Compound, Space group, System, Theory, Result
Mg4VO5, I4/m, spins 120° spiral, PBEsol, average distance from each atom to its closest neighbor 2.093 Å
antiperovskite SnBa3O, "Pm-3m, No. 221", "uniaxially strained by +3% along [001], zero transverse strain", r2SCAN, average distance from each atom to its closest neighbor 2.975 Å; shortest Ba–neighbor distance in the first coordination shell 2.732 Å; d_max from Ba to its first coordination shell 2.814 Å
Cu3Lu3SeS5, "P31m, No. 157", shear strain of +4.5% between the [1-100] and [11-20] directions, HSE06, average distance from each atom to its closest neighbor 2.409 Å; shortest S–neighbor distance in the first coordination shell 2.300 Å; d_max from S to its first coordination shell 2.374 Å
AlTlAgNaS4, "I-4, No. 82", keeping the CuAgTlAlS4 lattice, HSE06, "average distance from each atom to its closest neighbor 2.318 Å; ⟨dNN⟩ (Na site, 4-fold coordination) 2.542 Å"
Na2BeGeS4, "I-4, No. 82", keeping the BeAg2GeS4 lattice, HSE06, "average distance from each atom to its closest neighbor 2.227 Å; ⟨dNN⟩ (Na site, 4-fold coordination) 2.613 Å"
Ni3Ti-type Pt3Ti, -, "+2% biaxial strain parallel to (0001), zero out-of-plane strain", r2SCAN, average distance from each atom to its closest neighbor 2.791 Å; shortest Pt–neighbor distance in the first coordination shell 2.791 Å; d_max from Pt to its first coordination shell 2.834 Å
Co7Zr, "P-6m2, No. 187", keeping the TiCo7 lattice, PBEsol, "average distance from each atom to its closest neighbor 2.404 Å; ⟨dNN⟩ (Zr site, 12-fold coordination) 2.508 Å"
ZrNbAg12Sb2, I4/mmm, on the lattice of ZrNbPd12Sb2, r2SCAN, "average distance from each atom to its closest neighbor 2.807 Å; ⟨dNN⟩ (Ag site, 12-fold coordination) 2.826 Å"
SnCdPb3Te5, "R3m, No. 160", "+1.6% biaxial strain parallel to (0001), zero out-of-plane strain", r2SCAN, average distance from each atom to its closest neighbor 3.215 Å; shortest Cd–neighbor distance in the first coordination shell 3.123 Å; d_max from Cd to its first coordination shell 3.129 Å
Li6PO5I, "F-43m, No. 216", "+3% biaxial strain parallel to (001), zero out-of-plane strain", HSE06, average distance from each atom to its closest neighbor 1.891 Å; shortest I–neighbor distance in the first coordination shell 3.020 Å; d_max from I to its first coordination shell 3.062 Å
InCuPd, "P-6m2, No. 187", keeping the AgCuIn lattice, r2SCAN, average distance from each atom to its closest neighbor 2.662 Å; Pd-site bond distance averaged over the first neighbor shell 2.944 Å
CH3SiNO, Pnma, "+2% biaxial strain in the (001) plane, other dimensions held", HSE06+D3, average distance from each atom to its closest neighbor 1.349 Å; shortest N–neighbor distance in the first coordination shell 1.192 Å; d_max from N to its first coordination shell 1.192 Å
hexagonal Gd2O2S, -, "+2.25% biaxial strain parallel to (11-20), zero out-of-plane strain", PBEsol, average distance from each atom to its closest neighbor 2.428 Å; shortest Gd–neighbor distance in the first coordination shell 2.304 Å; d_max from Gd to its first coordination shell 2.328 Å
C14H10N4O4, "P-1, No. 2", "uniaxially strained by -2.4% along [100], zero transverse strain", r2SCAN+D3(BJ), average distance from each atom to its closest neighbor 1.139 Å; shortest C–neighbor distance in the first coordination shell 1.079 Å; d_max from C to its first coordination shell 1.424 Å
Pd4Te3SeBr8, "Cm, No. 8", keeping the Pd4Te3SeI8 lattice, r2SCAN+D3(BJ), average distance from each atom to its closest neighbor 2.611 Å; Br-site bond distance averaged over the first neighbor shell 2.827 Å
NbVO4, "P21/m, No. 11", shear strain of +6.75% between the [001] and [100] directions, PBEsol, average distance from each atom to its closest neighbor 1.858 Å; shortest Nb–neighbor distance in the first coordination shell 1.810 Å; d_max from Nb to its first coordination shell 2.080 Å